With rev-vdW-DF2//r2SCAN+rVV10, we obtain for AlEt3 adsorbed on hydroxylated α-Al2O3(0001), with 15.3 bridging OH per nm² (intact molecule, surface coverage 0.73 nm^-2) (remark: not checked against measurements; counts from the monomer, though the vapour can be largely dimers) an electronic adsorption energy ΔE_ads, exothermic negative of -1.55 eV. With r2SCAN, we obtain for w-GaN:Gd with Gd at 8.33% of cation sites ((0001) thin film, in-plane biaxial strain 0%, one Ga44Gd4N48 quasirandom supercell, homogeneous ferroelectric switching along the path through the planar h-BN-like configuration) (remark: the same calculation in r2SCAN+rVV10 missed its lab check; real films switch at far lower fields) a theoretical intrinsic coercivity from the steepest slope of the polarization-reversal path, forward of 41.0 MV/cm and an intrinsic Ec from the steepest slope of the path (backward) of 40.9 MV/cm. With rev-vdW-DF2//r2SCAN+rVV10, we obtain for HfCl4 adsorbed on a full inhibitor layer of acetylacetone (enol) (bound by Hacac + OH* → C5H7O2* + H2O; 2.5 per nm²) on disordered RuO2 layer on Ru(0001), with 3.8 OH per nm² (a model of ruthenium's native oxide) (1.57 nm² cell) (remark: not checked against measurements; its electronic state is in doubt; one patch of a glass that a learned potential made) a molecular adsorption energy (negative if bound) of -1.44 eV. With r2SCAN+rVV10, we obtain for an O atom (bonded to C, and to Co of the surface) of intact adsorbed HCOOH on bare Co(0001) (coverage 1.19 per nm²) a bond length d(O-C) of 1.23 Å, a length of the O-Co bond to the substrate of 2.05 Å and a height relative to the topmost heavy atom of the surface before adsorption of 2.2 Å. Calculations on hexagonal GaN (gallium nitride) (P63mc) (B4 structure, compression ∥ [0001], uniaxial stress state) with r2SCAN yield a transverse strain ε_[2-1-10] under an applied compressive strain of 0.8% of 0.2 %, a transverse strain ε_[2-1-10] under an applied compressive strain of 2% of 0.4 %, a transverse strain ε_[2-1-10] under an applied compressive strain of 4% of 0.9 %, a transverse strain ε_[2-1-10] under an applied compressive strain of 6% of 1.4 %, a transverse strain ε_[2-1-10] under an applied compressive strain of 8% of 2.0 % and a transverse strain ε_[2-1-10] under an applied compressive strain of 10% of 2.6 %. Calculations on *CH3C(CH2)N → *CH2C(CH2)N + *H on theta-CuAl2(001) (Al-terminated) with rev-vdW-DF2 (remark: this method missed its lab check; the surface itself rearranges) yield a reaction barrier measured from the adsorbed reactant of 1.12 eV. Calculations on an In atom (bonded to 5 O; 3.12 Å from the defect) at an O vacancy (charge +2; the missing O was bonded to 1 In, 1 Ga and 1 Zn; nearest metals In at 2.5 Å, Zn at 2.7 Å, Ga at 2.8 Å, Zn at 3.0 Å and In at 3.1 Å) in reduced-density amorphous InGaZnO4 (ρ = 5.24 g cm⁻³) with r2SCAN (remark: not checked against measurements; a learned potential made the glass; without the cell's charged background, about 0.2 eV higher per unit of positive charge; with the core hole its sign may differ) yield an initial-state chemical shift of the In 1s binding energy from its mean in the defect-free film of -0.03 eV and an initial-state In 1s core-level binding energy shift relative to the same atom in the defect-free structure of 0.16 eV. Calculations on the gas-phase reaction Rh(EtCp)(C2H4)2 → Rh(EtCp)(C2H4) + C2H4 with a collision-limit estimate on r2SCAN-D4//PBE0-D3(BJ) (remark: not checked against measurements) yield a log10 of an upper bound on the high-pressure rate constant in s⁻¹ at 200 °C of -0.7, a log10 of an upper bound on the high-pressure rate constant in s⁻¹ at 300 °C of 2.7 and a log10 of an upper bound on the high-pressure rate constant in s⁻¹ at 400 °C of 5.0. With PBE0-D3(BJ)/SMD//B3LYP-D4, we obtain for the aqueous cleavage of the Ge-Si bond of Ge(OSiH3)(SiH3)2-SiH3 (a cluster model of SiGe under its native oxide) by HF (explicit solvation by 3 extra waters, 1 molar etchant, direct channel, not via an adduct) (remark: this method missed its lab check) a Gibbs free energy of association of the separated reactants into the reactant complex at 25 °C of 26.6 kJ/mol, a free-energy barrier from the separated reactants at 25 °C for forming Ge–F and breaking Ge–Si with 3 H transfers of 154.7 kJ/mol and a ΔG of the product complex vs. separated reactants (25 °C) of 25.0 kJ/mol. Calculations on the V_Y-V_O associate in C-type yttrium oxide (energetically preferred configuration in each charge state) with HSE06 (remark: the supercell may bias an open shell's anisotropy; not checked against measurements) yield a lowest eigenvalue of the elastic dipole tensor in charge state -2, with the Fermi level at the VBM (positive for lattice expansion) of 5.5 eV, a middle eigenvalue of the elastic dipole tensor, charge state -2, EF at the valence band maximum (positive for lattice expansion) of 7.7 eV and a maximum eigenvalue of the elastic dipole tensor Pij for q = -2 and EF = E_VBM (positive = expansive) of 15.4 eV. With ωB97M(2)//PBE0-D3(BJ), we obtain for the gas-phase reaction Os(PF3)4 → Os(PF3)3 + PF3 (remark: this method missed its lab check; a ground state's spin is unsure) a bond dissociation enthalpy, ΔH_298 of 226.7 kJ/mol. Calculations on the gas-phase dissociative ionization e⁻ + Cu(acac)2 → Cu(acac) + acac⁺ (rearranged) + 2 e⁻ (acac: acetylacetonato) with B2GP-PLYP-D3(BJ)//ωB97X-D3(BJ) (remark: not checked against measurements) yield a reaction threshold energy from thermochemistry at 0 K of 10.94 eV. Calculations on wurtzite Ga0.75Sc0.25N with In on 12.5% of the cation sites (stress-free, one quasi-random Ga30Sc12In6N48 cell) with r2SCAN+rVV10 yield a crystallographic density of 5.535 g cm⁻³, an effective polar-mode frequency perpendicular to the c-axis of 530 cm⁻¹ and an effective polar phonon frequency (∥ c) of 471 cm⁻¹. With DD-r2SCAN, we obtain for a V_In center in cubic indium oxide (on In bonded to 6 O at 2.19 Å on average, magnetization 1 μB per cell at charge 0 and 0 μB per cell at charge -1) (remark: one charge is never the lowest (negative U)) a (0/−) thermodynamic transition level above the valence band edge of 2.59 eV and a (0/−) thermodynamic transition level below the conduction band edge of 0.93 eV. With LDA, we obtain for polar orthorhombic (Pca21) HfO2 with La on 6.25% of the cation sites, Y on 6.25% of the cation sites and compensating vacancies on 3.12% of the O sites (stress-free, one quasi-random Hf28La2Y2O62 cell) (remark: not checked against measurements) an average high-frequency dielectric constant ε∞ of 5.04. With RPBE, we obtain for a threefold-coordinated Si atom bonded to two O and one Si near the interface of SiO2 on Si0.75Ge0.25(110) strained to the in-plane lattice constant of Si (1.4 Å into the amorphous SiO2 from interface 1, total charge 0, reaction: Si-H → bare Si + H on a nearby anion) (remark: one path at one site in one model; the same calculation in HSE06 missed its lab check) a forward activation energy of 3.11 eV, an activation energy of the reverse reaction of 0.87 eV and a total-energy change from initial to final state of 2.24 eV. Calculations on the reaction SiH2(g) + H* → SiH3* (insertion in a surface bond) at a surface Si atom on H-terminated 4H-SiC(0001) (0.98 nm² surface cell) with r2SCAN+rVV10 (remark: not checked against measurements; no saddle was found) yield an activation barrier from the start of the path of 0.00 eV. With r2SCAN + T-matrix and Boltzmann transport, we obtain for Ti on Ga's site in β-Ga2O3 (C2/m) (octahedral Ga site, charge +1, no free-carrier scattering, 1e20 defects/cm³) (remark: this method missed its lab check on dopants that give free carriers; the change in the bonds probably reaches beyond the atoms calculated) a mean inverse phonon lifetime at 1.5 THz from the defect mass difference alone of 0.040 ns⁻¹, a mean inverse phonon lifetime at 2 THz from the defect mass difference alone of 0.15 ns⁻¹, a mean inverse phonon lifetime at 3 THz from the defect mass difference alone of 0.68 ns⁻¹, a mean inverse phonon lifetime at 4 THz from the defect mass difference alone of 4.9 ns⁻¹ and a mean inverse phonon lifetime at 6 THz from the defect mass difference alone of 12 ns⁻¹. Calculations on a N_S center in 2H-molybdenum disulfide (P63/mmc) (2H polytype, at the measured lattice, charge 0, C3v symmetry, local vibrational mode: the 2nd highest of 3, 2-fold degenerate) with RPBE yield a harm. freq. of 548 cm⁻¹. With B2GP-PLYP-D3(BJ)//ωB97X-D3(BJ), we obtain for the process WH3(g) + e⁻ → WH2⁺(g, rearranged) + H(g) + 2e⁻ (remark: not checked against measurements) a reaction threshold energy from thermochemistry at 0 K of 11.12 eV. Calculations on Sr-substituted polar orthorhombic ZrO2 with Sr on 3.12% of cation sites and 1.56% of the O sites vacant to compensate it ((001)-oriented film at +1% epitaxial strain, biaxial, one Zr31SrO63 special quasirandom structure, uniform switching through the t-phase) with r2SCAN+rVV10 (remark: the tetragonal structure is distorted) yield a cell volume per cation at the saddle point of 34.74 Å^3 and a calculated electronic band gap (at the transition state) of 4.25 eV. With r2SCAN+rVV10//rev-vdW-DF2, we obtain for the TiSi(210) surface reaction CH3CH2CH3* → CH3CH2CH2* + H* (Si-terminated slab, cell edges b < c < a) (remark: the same calculation in rev-vdW-DF2 missed its lab check) a reaction barrier measured from the adsorbed reactant of 1.12 eV and a transition-state energy referenced to the vapor-phase reactant of 0.65 eV. Calculations on an I atom (bonded to 3 Ru of the surface; one of 4 alike) of reacted SiI4 (split into Si (on Ru) and 4 × I (on Ru)) on pristine Ru(0001) (adsorbed at an areal density of 0.99/nm²) with PBEsol ΔSCF on r2SCAN+rVV10 geometries (remark: not checked against measurements; other products may be lower) yield a ΔBE(I 3d5/2) vs. I bonded to Si in SiI4(g) (adsorbate-free surface work function Φ added) of -1.38 eV. With r2SCAN, we obtain for As on Ga's site in GaAl7N8 (Cm) (an ordered alloy) a d_min(As–N), q = 0 of 1.93 Å, an off-centre displacement of the As atom at charge 0 of 0.00 Å, a d_min(As–N), q = -1 of 1.95 Å, an off-centre displacement of the As atom at charge -1 of 0.37 Å, a d_min(As–N), q = -2 of 2.00 Å and an off-centre displacement of the As atom at charge -2 of 0.54 Å.